DFT results

formula & symmetry & case & functional & magnetic moment [μB/atom] \\
\hline
CoAlGe & P4/nmm & +2% biaxial strain in the (110) plane & DFT-LDA & 0.12 \\